Computed values

tetragonal MoWO6 (space group P4mm, tetragonal), neutral V_O (next to 1 Mo), 32-atom cell
functional: DFT (PBE)
remark: doubtful
total spin moment per cell: 0.444 Bohr magnetons
largest single-site spin moment (m_max): 0.161 Bohr magnetons

triclinic Ga5In2As7 (space group P1, triclinic), neutral As_Ga (site 3 of 5), 28-atom cell
functional: r2SCAN meta-GGA
remark: doubtful
total spin moment per cell: 0.072 Bohr magnetons

monoclinic SiGeN2O (space group P21, monoclinic), In_Ge, 1 in 6
functional: DFT (PBE)
total spin moment per cell: 0.999 Bohr magnetons
largest single-site spin moment (m_max): 0.175 Bohr magnetons

SiO2 (space group P6322), neutral Si vacancy, 36-atom cell
functional: revPBE+D3
total spin moment per cell: 4 Bohr magnetons
largest single-site spin moment (m_max): 0.559 Bohr magnetons